Computed values

* low-density non-crystalline InGaZnO4 (mass density 5.53 g/cm³), O atom (bonded to 2 In and 3 Zn; 3.39 Å from the defect) at an O vacancy holding one H (charge +1; as H on metal; the missing O was bonded to 1 In, 1 Ga and 1 Zn; nearest metals Ga at 1.7 Å, Zn at 2.0 Å, In at 2.3 Å, Ga at 2.8 Å and Ga at 3.3 Å): r2SCAN meta-GGA (remark: not checked against measurements; a learned potential made the glass; includes a lasting rearrangement of the glass; without the cell's charged background, about 0.2 eV higher per unit of positive charge; with the core hole its sign may differ) initial-state O 1s binding-energy shift (relative to its element's mean in the defect-free film) 0.29 eV, initial-state O 1s binding-energy shift (relative to the same atom without the defect) 0.08 eV
* amorphous indium gallium oxide with an atomic In:Ga ratio of 1:1, O atom (bonded to 3 In and 1 Ga; to 2 In and 1 Ga without the defect; 3.44 Å from the defect) at an O vacancy holding one H (charge -1; as H on metal; the missing O was bonded to 2 In and 1 Ga; nearest metals In at 1.8 Å, In at 2.1 Å, Ga at 2.1 Å, In at 3.7 Å and Ga at 3.7 Å): r2SCAN meta-GGA (remark: not checked against measurements; a learned potential made the glass; metals trap two of the electrons, and in HSE06 such forms are almost never as stable as charge +1; without the cell's charged background, about 0.2 eV higher per unit of positive charge; with the core hole its sign may differ) initial-state O 1s binding-energy shift (relative to its element's mean in the defect-free film) -0.11 eV, initial-state O 1s binding-energy shift (relative to the same atom without the defect) 0.18 eV
* amorphous indium gallium zinc oxide with an atomic ratio of In:Ga:Zn = 1:2:1, O atom (bonded to 1 In, 1 Ga and 1 Zn; 3.09 Å from the defect) at an O vacancy (charge 0; the missing O was bonded to 1 In, 2 Ga and 1 Zn; nearest metals Ga at 1.6 Å, In at 1.7 Å, Ga at 2.1 Å, Zn at 2.5 Å and Zn at 3.6 Å): r2SCAN meta-GGA (remark: not checked against measurements; a learned potential made the glass; with the core hole its sign may differ) initial-state O 1s binding-energy shift (relative to its element's mean in the defect-free film) -0.38 eV, initial-state O 1s binding-energy shift (relative to the same atom without the defect) 0.10 eV